Computed values

[PBEsol] β-BMo, +0.5% isotropic strain within the (010) plane: density of states N(E) averaged over approximately EF ± 0.2 eV = 0.446 states/eV per atom, mean magnitude of the group velocity on the Fermi surface = 5.852 10⁵ m/s, total energy per atom referenced to zero strain = 0.950 meV per atom, mean in-plane stress σ∥ (positive = tensile) = 2.910 GPa
[r²SCAN] AgCa₃ in No. 187, at the lattice parameters of Ca₃Mg: density of states N(E) averaged over approximately EF ± 0.2 eV = 0.869 states/eV per atom, mean magnitude of the group velocity on the Fermi surface = 4.173 10⁵ m/s, direction-averaged ωp = 3.992 eV, Drude ħω_p (ab-plane component) = 3.513 eV, intraband plasma frequency ωp (E ∥ c) = 4.809 eV, mean ρ0 × λ over crystal directions = 17.64 10⁻¹⁶ Ω m²